crystal	case	method	remark	result
TiN	fluorine at the nitrogen position	RPBE	not checked against measurements	elastic dipole P, with P_ij = P δ_ij (positive for expansion of the host) 8.9 eV
fragmentation of surface-bound Al(C2H5)3 into Al(C2H5)2 and C2H5 adsorbates on Al-terminated θ-CuAl2(001) after preadsorption of 6.2 × 10¹⁴ C2H5/cm²	A = 1.46 nm²	RPBE//rev-vdW-DF2	the surface itself rearranges; the layer rearranges into a higher form than its reference, and a lower one may exist	transition-state energy referenced to the vapour-phase reactant 4.82 eV
second transition state in the aqueous cleavage of the Zr-O bond of Zr(OH)3-OSi(OH)3 (a cluster model of a silicate of Zr) by HF2⁻	3 further explicit waters, etchant at 1 mol/L, a path on which the metal first binds the new group; at this point: Zr-F forms	ωB97M-V/SMD//B3LYP-D4	-	Wiberg bond order between the central Zr and the leaving O 0.73; intrinsic atomic orbital (IAO) charge on the Zr center 1.81 e; IAO partial charge of the leaving oxygen atom -0.97 e; Wiberg index for the partially formed Zr-F bond 0.06
As + O⁺ dissociation channel of gas-phase AsO⁺	-	ωB97M-V//ωB97X-D3(BJ)	not checked against measurements	0 K dissociation energy 10.31 eV
gaseous Ge(OAc)2⁺	doublet, cation of: bis(acetato)germanium	ωB97X-D3(BJ)	-	ZPE 2.827 eV
reaction of HF with VO(OH)2–OVO(OH)2 (model compound for V2O5) that cleaves the V–O linkage in aqueous solution	3 additional explicit water molecules, 1 M etchant, pathway in which the metal first binds the incoming group	ωB97M-V/C-PCM//B3LYP-D4	this method missed its lab check; the change with temperature is unreliable; the metal has fewer neighbors than in many solids, so may react far more easily than its film; the metal may hold too few waters; ωB97M-V's barriers on metals are below measured ones; forms with a further bridge, which can be much lower, were left out	lg(k/s⁻¹) per bond from Eyring theory at 80 °C and c(etchant) = 1 mol/L 0.2
InGaZnO4 in the amorphous state	Zn atom (bonded to 4 O; 3.61 Å from the defect) at an O vacancy holding two H (charge 0; as two H on metals; the missing O was bonded to 1 Ga and 2 Zn; nearest metals Zn at 1.5 Å, Zn at 2.7 Å, Zn at 2.8 Å, Zn at 3.5 Å and Ga at 3.5 Å)	LAK on r²SCAN geometries	such values missed their lab check; a learned potential made the glass; the structure isn't a minimum in HSE06; includes a lasting rearrangement of the glass	zinc-67 quadrupolar coupling C_Q 26.6 MHz
MoOBr3 adsorbate on the Si termination of hexagonal MoSi2(10-11)	-	r²SCAN+rVV10//rev-vdW-DF2	the same calculation in rev-vdW-DF2 missed its lab check on binding energies; the surface itself rearranges; some starts fell apart, so it may be short-lived	ΔG_ads (harmonic approximation, 200 °C, 10 Pa) -2.07 eV; ΔG_ads (harmonic approximation, 300 °C, 10 Pa) -1.76 eV; ΔG_ads (harmonic approximation, 400 °C, 10 Pa) -1.45 eV